| Formula | Space group | Case | Method | Remark | Result |
|---|---|---|---|---|---|
| rutile GeO2 | P42/mnm | Tc on Ge's site, charge +2, spin 1/2, about D2h symmetry, nucleus: Tc with 6 O at 1.88 Å, part of the defect and with the most spin | DFT-HSE06 | not checked against measurements; the sign means little, as η is near 1 | quadrupole coupling eQVzz/h of ⁹⁹Tc -37.9 MHz; field-gradient asymmetry η 0.92 |
| hexagonal GaN | - | Tc on Ga's site, charge +2, spin 1, about C3v symmetry, nucleus: Tc with 4 N at 1.90 to 1.92 Å, part of the defect and with the most spin | r2SCAN on HSE06 geometries | not checked against measurements | quadrupole coupling eQVzz/h of ⁹⁹Tc -3.92 MHz |
| wurtzite ZnO | P63mc | technetium-on-zinc substitution, charge +3, spin 1, about C3v symmetry, nucleus: Tc with 5 O at 1.83 to 2.11 Å, part of the defect and with the most spin | PBEsol on HSE06 geometries | not checked against measurements | quadrupole coupling eQVzz/h of ⁹⁹Tc 41.5 MHz |
| 4H-SiC | - | technetium replacing silicon (Tc_Si), 4H polytype, charge +1, spin 1, on the quasi-cubic site of Si, about C3v symmetry, nucleus: Tc with 4 C at 1.97 to 1.99 Å, part of the defect and with the most spin | PBEsol on HSE06 geometries | not checked against measurements | quadrupole coupling eQVzz/h of ⁹⁹Tc -7.53 MHz |